First-principles data

perovskite O3RuY(100) surface, 8.7 Å thick; r²SCAN; net spin moment 0.20 μB per atom